{"compound": "RbBiCr4O14", "space_group": "P2_1/c", "method": "r2SCAN with HSE06 band edges", "p type limit above valence band [eV]": 1.44}
{"compound": "Mg3ZnO4", "space_group": "P-43m", "method": "r2SCAN with HSE06 band edges", "remark": "only lower bounds", "p type limit above valence band [eV]": 0.27, "n type limit below conduction band [eV]": -1.09}
{"compound": "AgBiP2S6", "space_group": "P-1", "method": "r2SCAN+rVV10 with HSE06 band edges", "p type limit above valence band [eV]": 0.38, "n type limit below conduction band [eV]": 0.34}
{"compound": "AlPS4", "space_group": "P-42c", "method": "r2SCAN+rVV10 with HSE06 band edges", "p type limit above valence band [eV]": -0.14}
{"compound": "W2SeS3", "space_group": "Pm", "method": "r2SCAN+rVV10 with HSE06 band edges", "p type limit above valence band [eV]": -1.67, "n type limit below conduction band [eV]": -0.88}
{"compound": "Ba3CaSi2", "space_group": "Ibam", "method": "r2SCAN with HSE06 band edges", "p type limit above valence band [eV]": -0.28, "n type limit below conduction band [eV]": -0.70}
{"compound": "Pb4ZrTi3O12", "space_group": "I4mm", "method": "r2SCAN with HSE06 band edges", "remark": "only lower bounds", "p type limit above valence band [eV]": 0.60, "n type limit below conduction band [eV]": 0.97}
{"compound": "Zn3In2Se6", "space_group": "R3", "method": "r2SCAN+rVV10 with HSE06 band edges", "p type limit above valence band [eV]": 0.71, "n type limit below conduction band [eV]": 0.22}
{"compound": "Sc4C3", "space_group": "I-43d", "method": "r2SCAN with HSE06 band edges", "p type limit above valence band [eV]": -0.53, "n type limit below conduction band [eV]": -0.29}
{"compound": "Sr2GaSiP", "space_group": "P2_1/m", "method": "r2SCAN+rVV10 with HSE06 band edges", "p type limit above valence band [eV]": 0.19, "n type limit below conduction band [eV]": -0.45}
{"compound": "AgGaTeSe", "space_group": "Cc", "method": "r2SCAN+rVV10 with HSE06 band edges", "p type limit above valence band [eV]": -0.14, "n type limit below conduction band [eV]": 0.48}
{"compound": "CuScHfSe4", "space_group": "Imma", "method": "r2SCAN with HSE06 band edges", "p type limit above valence band [eV]": 0.11, "n type limit below conduction band [eV]": 0.10}
{"compound": "Ca5SeS4", "space_group": "C2/m", "method": "r2SCAN with HSE06 band edges", "p type limit above valence band [eV]": -0.33, "n type limit below conduction band [eV]": -1.25}
{"compound": "1T-TiS2", "space_group": "P-3m1", "method": "r2SCAN+rVV10 with HSE06 band edges", "p type limit above valence band [eV]": 0.43, "n type limit below conduction band [eV]": -0.77}
{"compound": "MgMoO4·H2O", "space_group": "P-1", "method": "r2SCAN with HSE06 band edges", "remark": "only lower bounds", "p type limit above valence band [eV]": 1.94}
{"compound": "Cd2SnSiP4", "space_group": "I-4", "method": "r2SCAN with HSE06 band edges", "p type limit above valence band [eV]": 0.30, "n type limit below conduction band [eV]": 0.23}
{"compound": "SiC", "space_group": "P3m1", "method": "r2SCAN with HSE06 band edges", "p type limit above valence band [eV]": -0.68, "n type limit below conduction band [eV]": -1.80}
{"compound": "C14H14Cl2N4Zn", "space_group": "P21", "method": "r2SCAN+rVV10 with HSE06 band edges", "remark": "only lower bounds", "p type limit above valence band [eV]": 1.67, "n type limit below conduction band [eV]": 2.21}
{"compound": "Te2O3F2", "space_group": "P-1", "method": "r2SCAN+rVV10 with HSE06 band edges", "p type limit above valence band [eV]": 1.78, "n type limit below conduction band [eV]": 1.34}
{"compound": "Ga27As26N", "space_group": "P1", "method": "r2SCAN with HSE06 band edges", "p type limit above valence band [eV]": -0.75, "n type limit below conduction band [eV]": 0.00}
{"compound": "low-temperature Ru2Ge3", "method": "r2SCAN with HSE06 band edges", "p type limit above valence band [eV]": -0.46, "n type limit below conduction band [eV]": 0.06}
{"compound": "YSbSe3", "space_group": "P2_1/m", "method": "r2SCAN+rVV10 with HSE06 band edges", "p type limit above valence band [eV]": 0.01, "n type limit below conduction band [eV]": 0.37}
{"compound": "kyawthuite (BiSbO4)", "method": "r2SCAN with HSE06 band edges", "p type limit above valence band [eV]": 1.21, "n type limit below conduction band [eV]": 0.18}
{"compound": "HgIn4P4S", "space_group": "R3m", "method": "r2SCAN+rVV10 with HSE06 band edges", "p type limit above valence band [eV]": 1.13, "n type limit below conduction band [eV]": 0.04}